{"compound": "MoCu₃Se₄", "space_group": "P4̄3m", "system": "Se_Mo (q = 0), simulation box of 32 atoms", "method": "PBEsol", "density of electronic states g(E) within roughly 0.4 eV on either side of the Fermi level [states/eV per atom]": 0.643}
{"compound": "Mg₂BiO₄", "space_group": "I4₁/amd", "system": "Va_O (q = 0), 28-site supercell, all Δμ = 0 relative to the elemental phases", "method": "optPBE-vdW", "remark": "doubtful: it includes the strain energy of another functional's geometry", "E_f [eV]": 1.48}
{"compound": "Ni₂PTe₂", "space_group": "P6₃/mmc", "method": "r2SCAN+D3(BJ)", "formation enthalpy [eV per atom]": -0.27}
{"compound": "RbVO3", "space_group": "Pbcm", "system": "(010) surface, 11.3 Å film", "method": "r2SCAN", "γ_surf [J m⁻²]": 0.26}
{"compound": "HfAs", "space_group": "Cmcm", "system": "(001) slab, 4.4 Å thin film", "method": "r2SCAN", "γ_surf [J m⁻²]": 1.32}
{"compound": "Mg2Ge2PAs3", "space_group": "C2", "method": "PET-OMat-S (machine-learned potential)", "Hill shear modulus [GPa]": 27.65, "Young's modulus E in the Hill approximation [GPa]": 70.70, "Poisson's ratio (Hill)": 0.279, "speed of sound (longitudinal, polycrystalline) [km s⁻¹]": 4.890, "transverse sound velocity v_t of the polycrystalline aggregate [km s⁻¹]": 2.709, "θ_D from the mean sound velocity [K]": 308.2}
{"compound": "Fe₆CoPd₅", "space_group": "Immm", "system": "(001) slab, 5.6 Å thin film", "method": "r2SCAN", "net magnetization [Bohr magnetons per atom]": 1.90}
{"compound": "VNi3Se4", "space_group": "P-43m", "system": "Pt substituting for Ni, 1 in 12", "method": "optB88-vdW", "remark": "doubtful: it includes the strain energy of another functional's geometry", "substitutional energy [eV]": 0.50}
{"compound": "Sc₄ZrRu₅", "space_group": "P4/mmm", "system": "(110) slab, 6.8 Å thin film", "method": "HSE06", "remark": "doubtful: it includes the strain energy of another functional's geometry", "γ_surf [J m⁻²]": 2.30}
{"compound": "LiScTi₂O₆", "space_group": "R3", "system": "Bi_Ti (6-fold site), on 1 of 8 sublattice sites", "method": "r2SCAN+D3(BJ)", "total magnetization of the cell [Bohr magnetons]": 1, "maximum spin magnetic moment on a single atom [Bohr magnetons]": 0.151}
{"compound": "Ta₄ZnGaC₂", "space_group": "P6̄m2", "system": "Cd_Ga, on 1 of 4 sublattice sites", "method": "LDA", "remark": "doubtful: it includes the strain energy of another functional's geometry", "substitutional energy [eV]": 0.86}
{"compound": "HfZrAg", "space_group": "P4/mmm", "system": "(110) slab, 6.8 Å thin film", "method": "PBEsol", "γ_surf [J m⁻²]": 1.99}
{"compound": "In2Te", "space_group": "Cmcm", "system": "(010) surface, 19.4 Å film", "method": "r2SCAN", "remark": "doubtful", "work function [eV]": 4.48}
{"compound": "ilmenite CdSnO₃", "system": "Bi_Sn, on 1 of 8 sublattice sites", "method": "LAK", "computed largest spacing between adjacent energy levels near the Fermi level [eV]": 0.882, "computed gap between the highest occupied and lowest unoccupied levels [eV]": 0.000, "experiment": "undoped CdSnO3 (ilmenite, R-3): band gap 3.07 eV"}
{"compound": "AgIn₄AlSe₈", "space_group": "P4̄2m", "system": "Oᵢ (q = 0), 28-site supercell, all Δμ = 0 relative to the elemental phases", "method": "HSE06", "remark": "doubtful: it includes the strain energy of another functional's geometry", "E_f [eV]": -0.94}
{"compound": "CoTeS", "system": "P_S in a sheet, on 1 of 12 sublattice sites", "method": "HSE06", "computed gap between the highest occupied and lowest unoccupied levels [eV]": 0.000}
{"compound": "TiFeIrGa", "space_group": "F4̄3m", "method": "PBEsol+DMFT", "computed band gap E_g [eV]": 0.00}
{"compound": "BaCaPtAl", "space_group": "R3m", "system": "Au_Pt, Au doping level: 25%", "method": "r2SCAN", "lattice constant a [Å]": 4.410, "lattice parameter c [Å]": 24.47, "average distance from the dopant site to its 3 nearest neighbors [Å]": 2.624, "per-atom volume change ΔV/V_0 [%]": 1.739}
{"compound": "FeIr₂", "space_group": "P3̄m1", "system": "(112̄0) slab, 6.7 Å thin film", "method": "PBEsol", "γ_surf [J m⁻²]": 3.13}
{"compound": "SrCa2Zn9", "space_group": "C2/m", "method": "PBEsol", "density of electronic states g(E) within roughly 0.4 eV on either side of the Fermi level [states/eV per atom]": 0.425}
{"compound": "ordered Zr₂.₅Ti₀.₅Ir", "space_group": "P4̄m2", "method": "vdW-DF3-opt2", "density of electronic states g(E) within roughly 0.4 eV on either side of the Fermi level [states/eV per atom]": 1.236}
{"compound": "Au₇Zn", "space_group": "Fm3̄m", "system": "Al_Zn, on 1 of 4 sublattice sites", "method": "HSE06", "remark": "doubtful: it includes the strain energy of another functional's geometry", "substitutional energy [eV]": -0.22}
{"compound": "ordered Hf₀.₇₅Zr₀.₂₅SeH₂", "space_group": "R3m", "method": "PET-OMAD-S (machine-learned potential)", "atomic volume [Å^3/atom]": 11.7}
{"compound": "ZrAuCu", "space_group": "P-6m2", "method": "PBEsol", "second-order elastic constant C13 [GPa]": 103.8, "second-order elastic constant C33 [GPa]": 186.3, "second-order elastic constant C44 [GPa]": 49.02, "Poisson's ratio (Hill)": 0.340, "speed of sound (longitudinal, polycrystalline) [km s⁻¹]": 4.356, "transverse sound velocity v_t of the polycrystalline aggregate [km s⁻¹]": 2.148}
{"compound": "LaAuO", "space_group": "P4/nmm", "system": "(101) slab, 14.1 Å thin film", "method": "MS-PBEl", "computed band gap E_g [eV]": 0.70}
{"compound": "Hf₈C₄N", "space_group": "R3̄m", "system": "O_C (site 1 of 2), on 1 of 8 sublattice sites", "method": "HSEsol", "density of electronic states g(E) within roughly 0.4 eV on either side of the Fermi level [states/eV per atom]": 0.292}
{"compound": "ordered Hf₀.₂₅Zr₀.₇₅PdGe", "space_group": "Cm", "method": "PBEsol", "formation enthalpy [eV per atom]": -0.87}
{"compound": "Y4PtAl3", "space_group": "Pmm2", "system": "neutral Al-on-Pt antisite, 32-atom cell, from the pure elements", "method": "r2SCAN+SOC", "remark": "doubtful: it includes the strain energy of another functional's geometry", "E_f [eV]": 1.83}
{"compound": "Ni₅GaSe₈", "space_group": "I4̄m2", "system": "P_Se (next to 1 Ga and 3 Ni), on 1 of 16 sublattice sites", "method": "r2SCAN", "substitutional energy [eV]": 0.31}
{"compound": "Ru3CoAl4", "system": "(100) film, about 8 Å thick ({110} on the underlying cubic axes), with Si for the outermost Al", "method": "HSE06", "remark": "doubtful", "density of electronic states g(E) within roughly 0.2 eV on either side of the Fermi level [states/eV per atom]": 0.251}
{"compound": "Ca₂Cr₃O₈", "space_group": "C2/m", "method": "PET-OMat-S (machine-learned potential)", "atomic volume [Å^3/atom]": 12.2}
{"compound": "PdNF", "space_group": "P-1", "system": "Cl substituting for F, 1 in 12", "method": "r2SCAN", "remark": "doubtful: it relaxed to a cell whose proportions differ from the given one's by over 8%", "substitutional energy [eV]": 1.42}